First-principles data

[rev-vdW-DF2] solid In(C6H13O)3(C7H10N2) (C6H13O has SMILES CCC(C)([O-])CC, C7H10N2 has SMILES CN(C)c1ccncc1), molecular crystal, space group P21/c, 4 formula units per primitive cell (remark: this method missed its lab check on differences between like compounds; this functional's sublimation energies depend on the pseudopotentials): E_sub (no ZPE or thermal corrections) = 202.2 kJ/mol, molar enthalpy of sublimation at T = 298 K, taken as the electronic sublimation energy minus 2RT = 197.2 kJ/mol, static sublimation energy without molecular relaxation = 216.1 kJ/mol, conformational energy change from the in-crystal to the relaxed gas-phase geometry = -14.0 kJ/mol
[rev-vdW-DF2] the sublimation Zn4(C5H9O)4(Et)4(s) → Zn4(C5H9O)4(Et)4(g) (C5H9O has SMILES [O-]C1CCCC1), molecular crystal, space group P21, 2 formula units per primitive cell (remark: this method missed its lab check on differences between like compounds; this functional's sublimation energies depend on the pseudopotentials): E_sub (no ZPE or thermal corrections) = 187.5 kJ/mol, molar enthalpy of sublimation at T = 298 K, taken as the electronic sublimation energy minus 2RT = 182.5 kJ/mol, static sublimation energy without molecular relaxation = 198.2 kJ/mol, conformational energy change from the in-crystal to the relaxed gas-phase geometry = -10.8 kJ/mol
[r2SCAN-D4//rev-vdW-DF2] Fe2(CO)6(S2) in solid form, molecular crystal, sp. gr. P-1, Z(primitive) = 2 (remark: the same calculation in rev-vdW-DF2 missed its lab check on differences between like compounds): E_sub (no ZPE or thermal corrections) = 87.0 kJ/mol, heat of sublimation at 298 K = 82.2 kJ/mol, DFT-D4 dispersion term in the electronic sublimation energy = 54.7 kJ/mol
[PBE0-D4//rev-vdW-DF2] solid Rh(C11H18P)(CO) (C11H18P has SMILES CCP(CC)CCc1cc[cH-]c1), molecular crystal, space group Pna21, 4 formula units per primitive cell (remark: the same calculation in rev-vdW-DF2 missed its lab check on differences between like compounds): E_sub (no ZPE or thermal corrections) = 105.6 kJ/mol, molar enthalpy of sublimation at T = 298 K, taken as the electronic sublimation energy minus 2RT = 100.7 kJ/mol, DFT-D4 dispersion term in the electronic sublimation energy = 105.3 kJ/mol
[r2SCAN-D4//rev-vdW-DF2] solid Zr(C8H9)(C7H7) (C8H9 has SMILES C=CCc1ccc[cH-]1, C7H7 has SMILES C1=CC=C[CH-]C=C1), molecular crystal, space group P21/c, 4 formula units per primitive cell, an ordered model of a disordered crystal (remark: the same calculation in rev-vdW-DF2 missed its lab check on differences between like compounds): E_sub (no ZPE or thermal corrections) = 99.6 kJ/mol, molar enthalpy of sublimation at T = 298 K, taken as the electronic sublimation energy minus 2RT = 94.6 kJ/mol, DFT-D4 dispersion term in the electronic sublimation energy = 60.7 kJ/mol
[PBE0-D4//rev-vdW-DF2] solid Hf(thd)3(NO3), ordered model of a disordered molecular solid, P-1 symmetry, primitive-cell Z = 2 (remark: the same calculation in rev-vdW-DF2 missed its lab check on differences between like compounds): E_sub (no ZPE or thermal corrections) = 141.5 kJ/mol, molar enthalpy of sublimation at T = 298 K, taken as the electronic sublimation energy minus 2RT = 136.5 kJ/mol, DFT-D4 dispersion term in the electronic sublimation energy = 169.1 kJ/mol
[rev-vdW-DF2] reaction 2 AlCl3(s) = Al2Cl6(g), layered crystal, C2/m, 2 formula units in the primitive cell (remark: this method missed its lab check on differences between like compounds; this functional's sublimation energies depend on the pseudopotentials): E_sub (no ZPE or thermal corrections) = 133.7 kJ/mol, heat of sublimation at 298 K = 129.9 kJ/mol
[r2SCAN-D4//rev-vdW-DF2] solid Ni(C12H28NP2STe)2 (C12H28NP2STe has SMILES CC(C)P(=S)(N=P([Te-])(C(C)C)C(C)C)C(C)C), molecular crystal, space group P-1, 1 formula unit per primitive cell (remark: the same calculation in rev-vdW-DF2 missed its lab check on differences between like compounds): E_sub (no ZPE or thermal corrections) = 200.4 kJ/mol, heat of sublimation at 298 K = 197.6 kJ/mol, DFT-D4 dispersion term in the electronic sublimation energy = 139.4 kJ/mol
[rev-vdW-DF2] solid Ta(C19H33N3)(NMe2)3 (C19H33N3 has SMILES C1CCC(N=C([N-]C2CCCCC2)[N-]C2CCCCC2)CC1), molecular crystal, sp. gr. P-1, Z(primitive) = 2 (remark: this method missed its lab check on differences between like compounds; this functional's sublimation energies depend on the pseudopotentials): E_sub (no ZPE or thermal corrections) = 166.0 kJ/mol, molar enthalpy of sublimation at T = 298 K, taken as the electronic sublimation energy minus 2RT = 161.1 kJ/mol, static sublimation energy without molecular relaxation = 179.8 kJ/mol, conformational energy change from the in-crystal to the relaxed gas-phase geometry = -13.8 kJ/mol
[r2SCAN-D4//rev-vdW-DF2] solid CH3NOSi (SMILES O=C=N[SiH3]), molecular crystal, space group Pnma, 4 formula units per primitive cell (remark: the same calculation in rev-vdW-DF2 missed its lab check on differences between like compounds): E_sub (no ZPE or thermal corrections) = 46.4 kJ/mol, heat of sublimation at 298 K = 40.3 kJ/mol, DFT-D4 dispersion term in the electronic sublimation energy = 20.6 kJ/mol
[PBE0-D4//rev-vdW-DF2] solid Ti(C5Me5)(C5H7N2)Cl2 (C5H7N2 has SMILES Cc1cc(C)[n-]n1), molecular crystal, sp. gr. P-1, Z(primitive) = 2 (remark: the same calculation in rev-vdW-DF2 missed its lab check on differences between like compounds): E_sub (no ZPE or thermal corrections) = 118.5 kJ/mol, molar enthalpy of sublimation at T = 298 K, taken as the electronic sublimation energy minus 2RT = 113.5 kJ/mol, DFT-D4 dispersion term in the electronic sublimation energy = 119.5 kJ/mol
[PBE0-D4//rev-vdW-DF2] solid W(C5H12N2S)(CO)5 (C5H12N2S has SMILES CN(C)C(=S)N(C)C), molecular crystal, sp. gr. P21/c, Z(primitive) = 4 (remark: the same calculation in rev-vdW-DF2 missed its lab check on differences between like compounds): E_sub (no ZPE or thermal corrections) = 125.8 kJ/mol, heat of sublimation at 298 K = 120.3 kJ/mol, DFT-D4 dispersion term in the electronic sublimation energy = 117.5 kJ/mol
[rev-vdW-DF2] solid Ga2(C12H18N2O2)(Me)4 (C12H18N2O2 has SMILES CC([O-])=CC(C)=NCCN=C(C)C=C(C)[O-]), hypothetical molecular crystal isostructural with the Al analogue, space group P-1, 1 f.u. per primitive cell (remark: this method missed its lab check on differences between like compounds; this functional's sublimation energies depend on the pseudopotentials): E_sub (no ZPE or thermal corrections) = 151.2 kJ/mol, heat of sublimation at 298 K = 145.7 kJ/mol, static sublimation energy without molecular relaxation = 165.4 kJ/mol, conformational energy change from the in-crystal to the relaxed gas-phase geometry = -14.2 kJ/mol
[PBE0-D4//rev-vdW-DF2] solid Ba(diglyme)(C2H12B2N)2 (C2H12B2N has SMILES [BH3-][N+]([BH3-])(C)C), molecular crystal, space group Pnma, 4 formula units per primitive cell, hypothetical packing copied from the Ca analogue (remark: the same calculation in rev-vdW-DF2 missed its lab check on differences between like compounds): E_sub (no ZPE or thermal corrections) = 131.0 kJ/mol, molar enthalpy of sublimation at T = 298 K, taken as the electronic sublimation energy minus 2RT = 126.0 kJ/mol, DFT-D4 dispersion term in the electronic sublimation energy = 108.6 kJ/mol
[PBE0-D4//rev-vdW-DF2] solid Au(C11H20N2)(Me) (C11H20N2 has SMILES CC(C)(C)n1[c-][n+](C(C)(C)C)cc1), molecular crystal, sp. gr. P21/c, Z(primitive) = 8 (remark: the same calculation in rev-vdW-DF2 missed its lab check on differences between like compounds): E_sub (no ZPE or thermal corrections) = 107.4 kJ/mol, molar enthalpy of sublimation at T = 298 K, taken as the electronic sublimation energy minus 2RT = 102.4 kJ/mol, DFT-D4 dispersion term in the electronic sublimation energy = 106.7 kJ/mol
[r2SCAN-D4//rev-vdW-DF2] solid Ge3NH9 (SMILES [GeH3][N]([GeH3])[GeH3]), molecular crystal, space group P-1, 2 formula units per primitive cell, hypothetical packing copied from the Si analogue (remark: the same calculation in rev-vdW-DF2 missed its lab check on differences between like compounds): E_sub (no ZPE or thermal corrections) = 52.2 kJ/mol, heat of sublimation at 298 K = 46.8 kJ/mol, DFT-D4 dispersion term in the electronic sublimation energy = 32.6 kJ/mol
[r2SCAN+rVV10//rev-vdW-DF2] sublimation 1/2 Y2(C4H14NSi2)6(s) → YC12H42N3Si6(g) (C4H14NSi2 has SMILES C[SiH](C)[N-][SiH](C)C), molecular crystal, sp. gr. P-1, Z(primitive) = 2 (remark: the same calculation in rev-vdW-DF2 missed its lab check on differences between like compounds): E_sub (no ZPE or thermal corrections) = 172.5 kJ/mol, heat of sublimation at 298 K = 165.1 kJ/mol
[PBE0-D4//rev-vdW-DF2] solid Ru(C5H3BrI)(C5H5) (C5H3BrI has SMILES Brc1c[cH-]cc1I), molecular crystal, space group P212121, 4 formula units per primitive cell, hypothetical packing copied from the Fe analogue (remark: the same calculation in rev-vdW-DF2 missed its lab check on differences between like compounds): E_sub (no ZPE or thermal corrections) = 99.0 kJ/mol, heat of sublimation at 298 K = 94.3 kJ/mol, DFT-D4 dispersion term in the electronic sublimation energy = 104.0 kJ/mol
[r2SCAN+rVV10//rev-vdW-DF2] solid Zn(bipy)(acac)2, molecules packed in space group P212121, Z(primitive) = 4 (remark: the same calculation in rev-vdW-DF2 missed its lab check on differences between like compounds): E_sub (no ZPE or thermal corrections) = 192.5 kJ/mol, molar enthalpy of sublimation at T = 298 K, taken as the electronic sublimation energy minus 2RT = 187.6 kJ/mol
[PBE0-D4//rev-vdW-DF2] solid Rh(C6H4F3)(PMe3)(C2H4) (C6H4F3 has SMILES FC(F)(F)[c-]1cccc1), molecular crystal, space group Pbca, 8 formula units per primitive cell (remark: the same calculation in rev-vdW-DF2 missed its lab check on differences between like compounds): E_sub (no ZPE or thermal corrections) = 96.4 kJ/mol, molar enthalpy of sublimation at T = 298 K, taken as the electronic sublimation energy minus 2RT = 91.5 kJ/mol, DFT-D4 dispersion term in the electronic sublimation energy = 96.2 kJ/mol
[rev-vdW-DF2] sublimation 1/2 Al2(C6H12NO)2(Me)4(s) → AlC8H18NO(g) (C6H12NO has SMILES CC([O-])=NC(C)(C)C), molecular crystal, space group C2 (remark: this method missed its lab check on differences between like compounds; this functional's sublimation energies depend on the pseudopotentials): E_sub (no ZPE or thermal corrections) = 101.4 kJ/mol, heat of sublimation at 298 K = 96.4 kJ/mol
[PBE0-D4//rev-vdW-DF2] solid Mo(iPr-amd)(C5Me5)(CO)2, molecular crystal, space group Pnma, Z = 4 (remark: the same calculation in rev-vdW-DF2 missed its lab check on differences between like compounds): E_sub (no ZPE or thermal corrections) = 107.2 kJ/mol, molar enthalpy of sublimation at T = 298 K, taken as the electronic sublimation energy minus 2RT = 102.2 kJ/mol, DFT-D4 dispersion term in the electronic sublimation energy = 116.6 kJ/mol
[PBE0-D4//rev-vdW-DF2] solid Ti(C13H14)(OMe)(Me) (C13H14 has SMILES CC(C)(c1ccc[cH-]1)c1ccc[cH-]1), molecular solid in P21/c, primitive cell of 4 formula units, assumed to pack like the corresponding zirconium compound (remark: the same calculation in rev-vdW-DF2 missed its lab check on differences between like compounds): E_sub (no ZPE or thermal corrections) = 94.2 kJ/mol, molar enthalpy of sublimation at T = 298 K, taken as the electronic sublimation energy minus 2RT = 89.2 kJ/mol, DFT-D4 dispersion term in the electronic sublimation energy = 100.3 kJ/mol
[rev-vdW-DF2] sublimation Ga2(dmap)2(Me)4(s) → Ga2(dmap)2(Me)4(g), disordered molecular solid treated as ordered, P21/c symmetry, primitive cell of 4 formula units, packing assumed from the corresponding indium compound (remark: this method missed its lab check on differences between like compounds; this functional's sublimation energies depend on the pseudopotentials): E_sub (no ZPE or thermal corrections) = 118.4 kJ/mol, molar enthalpy of sublimation at T = 298 K, taken as the electronic sublimation energy minus 2RT = 113.4 kJ/mol, static sublimation energy without molecular relaxation = 120.7 kJ/mol, conformational energy change from the in-crystal to the relaxed gas-phase geometry = -2.3 kJ/mol